DFT results

- GaN(10-10) clean surface, reaction H2 → H* + H* (dissociative adsorption), surface cell area 0.99 nm²: r2SCAN+rVV10 d(H–N) at the TS (bond formed) 1.64 angstrom, d(H–Ga) at the TS (bond formed) 1.93 angstrom, transition-state interatomic distance of the H–H bond broken in the reaction 0.86 angstrom, lower bound on ν_imag at the transition state 403 cm⁻¹
- SiO2(101) surface (α-cristobalite) bearing 4.9 OH/nm² as single silanols, reaction O-H* + Ni(iPr-amd)2 → O-Ni(iPr-amd)* + HiPr-amd (first ligand exchange; iPr-amd = N,N'-diisopropylacetamidinato), surface cell area 1.63 nm²: r2SCAN+rVV10 (remark: the saddle covers only part of the step) d(H–N) at the TS (bond formed) 1.03 angstrom, d(Ni–O) at the TS (bond formed) 3.21 angstrom, TS bond length of the O–H bond that is cleaved 1.97 angstrom, TS bond length of the shorter of the two Ni–N bonds that are cleaved 1.94 angstrom, TS bond length of the longer of the two Ni–N bonds that are cleaved 1.94 angstrom, lower bound on ν_imag at the transition state 664 cm⁻¹
- hydroxylated (111) surface of bixbyite-type In2O3, bearing 3.4 bridging OH groups per square nanometre, reaction O-Sn(tBu)(NMe2)2* + H2O → O-Sn(tBu)(NMe2)(OH)* + HNMe2 (co-reactant's ligand exchange; following O-H* + Sn(tBu)(NMe2)3 → O-Sn(tBu)(NMe2)2* + HNMe2; the grafted Sn is bonded to one O of the surface), surface cell area 1.78 nm²: r2SCAN+rVV10 d(H–N) at the TS (bond formed) 1.30 angstrom, d(Sn–O) at the TS (bond formed) 2.42 angstrom, TS bond length of the O–H bond that is cleaved 1.21 angstrom, TS bond length of the In–N bond that is cleaved 3.90 angstrom, TS bond length of the Sn–N bond that is cleaved 2.17 angstrom, lower bound on ν_imag at the transition state 867 cm⁻¹
- NH2/NH-terminated β-Si3N4(0001) (6.0 and 6.0 nm⁻², respectively), reaction N-H* + N-Ga(NH2)2* → (N)2Ga(NH2)* + NH3 (condensation; following N-H* + GaMe3 → N-GaMe2* + CH4 and then N-GaMe2* + NH3 → N-GaMe(NH2)* + CH4 and then N-GaMe(NH2)* + NH3 → N-Ga(NH2)2* + CH4; the grafted Ga is bonded to one N and one NH2 of the surface), 1.50 nm² surface cell: r2SCAN+rVV10 (remark: the saddle covers only part of the step) TS bond length of the new H-N bond 1.04 angstrom, TS bond length of the scissile N-H bond 2.18 angstrom, TS bond length of the scissile Ga-N bond 1.98 angstrom